{"compound": "Sc2PtGa3", "space_group": "P3m1", "method": "r²SCAN", "mean atoms-in-molecules (AIM) charge on Sc [e]": 1.58, "mean atoms-in-molecules (AIM) charge on Pt [e]": -1.87, "mean atoms-in-molecules (AIM) charge on Ga [e]": -0.43}
{"compound": "monoclinic Rb3Ac2UTe6", "space_group": "C2/m, no. 12", "method": "r2SCAN+rVV10", "mean atoms-in-molecules (AIM) charge on Rb [e]": 0.78, "mean atoms-in-molecules (AIM) charge on Ac [e]": 1.92, "mean atoms-in-molecules (AIM) charge on U [e]": 1.74, "mean atoms-in-molecules (AIM) charge on Te [e]": -1.32}
{"compound": "orthorhombic Y2Co3Si5", "space_group": "Ibam, no. 72", "method": "r²SCAN", "mean atoms-in-molecules (AIM) charge on Y [e]": 1.69, "mean atoms-in-molecules (AIM) charge on Co [e]": -0.79, "mean atoms-in-molecules (AIM) charge on Si [e]": -0.20}
{"compound": "orthorhombic NdMoO4Cl", "space_group": "Pbam, no. 55", "method": "r²SCAN", "mean atoms-in-molecules (AIM) charge on Nd [e]": 2.31, "mean atoms-in-molecules (AIM) charge on Mo [e]": 2.76, "mean atoms-in-molecules (AIM) charge on O [e]": -1.08, "mean atoms-in-molecules (AIM) charge on Cl [e]": -0.75}
{"compound": "orthorhombic TlGeI3", "space_group": "Pnma, no. 62", "method": "r2SCAN+rVV10", "mean atoms-in-molecules (AIM) charge on Tl [e]": 0.63, "mean atoms-in-molecules (AIM) charge on Ge [e]": 0.75, "mean atoms-in-molecules (AIM) charge on I [e]": -0.46}
{"compound": "tetragonal KLi2I3", "space_group": "P-4m2, no. 115", "method": "r2SCAN+rVV10", "mean atoms-in-molecules (AIM) charge on K [e]": 0.84, "mean atoms-in-molecules (AIM) charge on Li [e]": 0.89, "mean atoms-in-molecules (AIM) charge on I [e]": -0.87}
{"compound": "orthorhombic KTl2F3", "space_group": "Immm, no. 71", "method": "r²SCAN", "mean atoms-in-molecules (AIM) charge on K [e]": 0.88, "mean atoms-in-molecules (AIM) charge on Tl [e]": 0.82, "mean atoms-in-molecules (AIM) charge on F [e]": -0.84}
{"compound": "orthorhombic TbNiGa2", "space_group": "Cmcm, no. 63", "method": "r²SCAN", "mean atoms-in-molecules (AIM) charge on Tb [e]": 1.50, "mean atoms-in-molecules (AIM) charge on Ni [e]": -0.83, "mean atoms-in-molecules (AIM) charge on Ga [e]": -0.33}
{"compound": "rhombohedral NbNi4Al3", "space_group": "R-3m, no. 166", "method": "r²SCAN", "mean atoms-in-molecules (AIM) charge on Nb [e]": 1.12, "mean atoms-in-molecules (AIM) charge on Ni [e]": -1.58, "mean atoms-in-molecules (AIM) charge on Al [e]": 1.73}
{"compound": "hexagonal CaPt4Al6", "space_group": "P-6m2, no. 187", "method": "r²SCAN", "mean atoms-in-molecules (AIM) charge on Ca [e]": 1.44, "mean atoms-in-molecules (AIM) charge on Pt [e]": -3.24, "mean atoms-in-molecules (AIM) charge on Al [e]": 1.92}
{"compound": "orthorhombic Zn9In3Ga2", "space_group": "Immm, no. 71", "method": "r²SCAN", "mean atoms-in-molecules (AIM) charge on Zn [e]": -0.06, "mean atoms-in-molecules (AIM) charge on In [e]": 0.28, "mean atoms-in-molecules (AIM) charge on Ga [e]": -0.13}
{"compound": "monoclinic KMgCrTe3", "space_group": "P21/m, no. 11", "method": "r2SCAN+rVV10", "mean atoms-in-molecules (AIM) charge on K [e]": 0.81, "mean atoms-in-molecules (AIM) charge on Mg [e]": 1.60, "mean atoms-in-molecules (AIM) charge on Cr [e]": 1.02, "mean atoms-in-molecules (AIM) charge on Te [e]": -1.14}
{"compound": "tetragonal La2AgGa7", "space_group": "P4mm, no. 99", "method": "r²SCAN", "mean atoms-in-molecules (AIM) charge on La [e]": 1.50, "mean atoms-in-molecules (AIM) charge on Ag [e]": -0.78, "mean atoms-in-molecules (AIM) charge on Ga [e]": -0.32}
{"compound": "tetragonal BeO", "space_group": "P42/mnm, no. 136", "method": "r²SCAN", "mean atoms-in-molecules (AIM) charge on Be [e]": 1.76, "mean atoms-in-molecules (AIM) charge on O [e]": -1.76}
{"compound": "Sb4AsTe7", "space_group": "P-3m1", "method": "r2SCAN+rVV10", "mean atoms-in-molecules (AIM) charge on Sb [e]": 0.55, "mean atoms-in-molecules (AIM) charge on As [e]": 0.09, "mean atoms-in-molecules (AIM) charge on Te [e]": -0.33}
{"compound": "Sr3Mg4In4", "space_group": "Immm", "method": "r²SCAN", "mean atoms-in-molecules (AIM) charge on Sr [e]": 1.32, "mean atoms-in-molecules (AIM) charge on Mg [e]": 1.24, "mean atoms-in-molecules (AIM) charge on In [e]": -2.23}
{"compound": "tetragonal KTl2Cu2F7", "space_group": "I4/mmm, no. 139", "method": "r2SCAN+U", "mean atoms-in-molecules (AIM) charge on K [e]": 0.90, "mean atoms-in-molecules (AIM) charge on Tl [e]": 0.87, "mean atoms-in-molecules (AIM) charge on Cu [e]": 1.44, "mean atoms-in-molecules (AIM) charge on F [e]": -0.79}
{"compound": "tetragonal Al2CrS4", "space_group": "I-4, no. 82", "method": "r²SCAN", "mean atoms-in-molecules (AIM) charge on Al [e]": 2.35, "mean atoms-in-molecules (AIM) charge on Cr [e]": 1.24, "mean atoms-in-molecules (AIM) charge on S [e]": -1.48}
{"compound": "monoclinic CaLaMnMoO6", "space_group": "Pc, no. 7", "method": "r2SCAN+U", "mean atoms-in-molecules (AIM) charge on Ca [e]": 1.61, "mean atoms-in-molecules (AIM) charge on La [e]": 2.15, "mean atoms-in-molecules (AIM) charge on Mn [e]": 1.56, "mean atoms-in-molecules (AIM) charge on Mo [e]": 2.60, "mean atoms-in-molecules (AIM) charge on O [e]": -1.32}
{"compound": "tetragonal LaYCu2O2S2", "space_group": "P4mm, no. 99", "method": "r²SCAN", "mean atoms-in-molecules (AIM) charge on La [e]": 2.03, "mean atoms-in-molecules (AIM) charge on Y [e]": 2.17, "mean atoms-in-molecules (AIM) charge on Cu [e]": 0.43, "mean atoms-in-molecules (AIM) charge on O [e]": -1.37, "mean atoms-in-molecules (AIM) charge on S [e]": -1.16}
{"compound": "Zr6Ga3C2N", "space_group": "C2/m", "method": "r²SCAN", "mean atoms-in-molecules (AIM) charge on Zr [e]": 1.64, "mean atoms-in-molecules (AIM) charge on Ga [e]": -1.16, "mean atoms-in-molecules (AIM) charge on C [e]": -2.20, "mean atoms-in-molecules (AIM) charge on N [e]": -1.93}
{"compound": "tetragonal Sr2Pd3InGa4", "space_group": "P-4m2, no. 115", "method": "r²SCAN", "mean atoms-in-molecules (AIM) charge on Sr [e]": 1.40, "mean atoms-in-molecules (AIM) charge on Pd [e]": -0.96, "mean atoms-in-molecules (AIM) charge on In [e]": -0.03, "mean atoms-in-molecules (AIM) charge on Ga [e]": 0.03}
{"compound": "triclinic C26H28CoN6O8", "space_group": "P-1, no. 2", "method": "r2SCAN+rVV10", "mean atoms-in-molecules (AIM) charge on N [e]": -1.30, "mean atoms-in-molecules (AIM) charge on H [e]": 0.30, "mean atoms-in-molecules (AIM) charge on Co [e]": 1.42, "mean atoms-in-molecules (AIM) charge on C [e]": 0.32, "mean atoms-in-molecules (AIM) charge on O [e]": -1.26}
{"compound": "tetragonal Sc4TiCo5", "space_group": "P4/mmm, no. 123", "method": "r²SCAN", "mean atoms-in-molecules (AIM) charge on Sc [e]": 1.42, "mean atoms-in-molecules (AIM) charge on Ti [e]": 1.30, "mean atoms-in-molecules (AIM) charge on Co [e]": -1.40}
{"compound": "orthorhombic BaYAuTeSe2", "space_group": "Cmcm, no. 63", "method": "r2SCAN+rVV10", "mean atoms-in-molecules (AIM) charge on Ba [e]": 1.44, "mean atoms-in-molecules (AIM) charge on Y [e]": 1.94, "mean atoms-in-molecules (AIM) charge on Au [e]": -0.36, "mean atoms-in-molecules (AIM) charge on Te [e]": -0.82, "mean atoms-in-molecules (AIM) charge on Se [e]": -1.10}
{"compound": "La3Mg", "space_group": "Pm-3m", "method": "r²SCAN", "mean atoms-in-molecules (AIM) charge on La [e]": 0.18, "mean atoms-in-molecules (AIM) charge on Mg [e]": -0.55}
{"compound": "tetragonal La4ScTe5", "space_group": "I4/mmm, no. 139", "method": "r2SCAN+rVV10", "mean atoms-in-molecules (AIM) charge on La [e]": 1.46, "mean atoms-in-molecules (AIM) charge on Sc [e]": 1.56, "mean atoms-in-molecules (AIM) charge on Te [e]": -1.48}
{"compound": "tetragonal Cu2CoGeSe4", "space_group": "I-4, no. 82", "method": "r²SCAN", "mean atoms-in-molecules (AIM) charge on Cu [e]": 0.43, "mean atoms-in-molecules (AIM) charge on Co [e]": 0.75, "mean atoms-in-molecules (AIM) charge on Ge [e]": 0.95, "mean atoms-in-molecules (AIM) charge on Se [e]": -0.64}
{"compound": "orthorhombic Zr3IrN", "space_group": "Cmcm, no. 63", "method": "r²SCAN", "mean atoms-in-molecules (AIM) charge on Zr [e]": 1.51, "mean atoms-in-molecules (AIM) charge on Ir [e]": -2.59, "mean atoms-in-molecules (AIM) charge on N [e]": -1.94}
{"compound": "Ba3As2", "space_group": "R-3c", "method": "r2SCAN+rVV10", "mean atoms-in-molecules (AIM) charge on Ba [e]": 1.29, "mean atoms-in-molecules (AIM) charge on As [e]": -1.93}
{"compound": "La2CoRu2", "space_group": "Immm", "method": "r²SCAN", "mean atoms-in-molecules (AIM) charge on La [e]": 1.24, "mean atoms-in-molecules (AIM) charge on Co [e]": -0.20, "mean atoms-in-molecules (AIM) charge on Ru [e]": -1.14}
{"compound": "monoclinic Tl4NpS4", "space_group": "C2/m, no. 12", "method": "r2SCAN+rVV10", "mean atoms-in-molecules (AIM) charge on Tl [e]": 0.54, "mean atoms-in-molecules (AIM) charge on Np [e]": 2.02, "mean atoms-in-molecules (AIM) charge on S [e]": -1.04}